Simulation summary

When a 2D slab of SnNbSe4 (C2/m, No. 12) (2 layers) is calculated with optB88-vdW (remark: doubtful: the cells may differ in a second way, such as a distortion that only some of them made, so their differences needn't come from the stated change), the cleavage energy is 0.4 J/m².
We ran r2SCAN+D3(BJ) on a sheet of TiMo2S6 (Cm) (1 layer) and found that its cleavage energy is 0.5 J/m².
We ran HSE06+D3 on a 2D slab of Ga2Mg2S2Se3 (P-3m1, No. 164) (2 layers) and found that its cleavage energy is 0.2 J/m².
We ran DFT-LDA on a sheet of γ-H4NBr (P4/nmm) (2 layers) and found that its cleavage energy is 0.5 J/m².
When a sheet of GeBiTe3 (P-31m) (2 layers) is calculated with rVV10, the cleavage energy is 0.4 J/m².
We ran PET-OMAD-S+D3(BJ) (machine-learned potential) on a 2D slab of ZnPbTe2 (P3m1, No. 156) (1 layer) and found that its cleavage energy is 0.5 J/m².
When a 2D slab of ordered GaSe0.5S0.5 (Cm, No. 8) (1 layer) is calculated with PET-MAD-S 1.6+D3(BJ) (machine-learned potential), the cleavage energy is 0.3 J/m².
We ran HSE06+D3 on a 2D slab of InScS3 (P21/m, No. 11) (2 layers) and found that its cleavage energy is 0.2 J/m².
When a 2D slab of PtSnS3Se (Cm, No. 8) (1 layer) is calculated with rVV10, the cleavage energy is 0.4 J/m².
We ran CHGNet 0.3.0+D3(BJ) (machine-learned potential) on a 2D slab of CdBr2 (R-3m, No. 166) (1 layer) and found that its cleavage energy is 0.2 J/m².
We ran rVV10 on a 2D slab of ordered GaTe0.375Se0.625 (Cm, No. 8) (2 layers) and found that its cleavage energy is 0.4 J/m².
We ran rVV10 on a sheet of HgGaTeI (P3m1) (3 layers) and found that its cleavage energy is 0.4 J/m².
When a sheet of InGa2TeSe2 (Cm) (2 layers) is calculated with rVV10, the cleavage energy is 0.4 J/m².
When a 2D slab of MnC2O6 (R-3, No. 148) (4 layers) is calculated with rVV10, the cleavage energy is 0.3 J/m².
When a 2D slab of Mo2NbS2Se4 (Cm, No. 8) (2 layers) is calculated with rVV10, the cleavage energy is 0.5 J/m².
When a sheet of ReTe2 (P-1) (1 layer) is calculated with HSE06+D3, the cleavage energy is 0.3 J/m².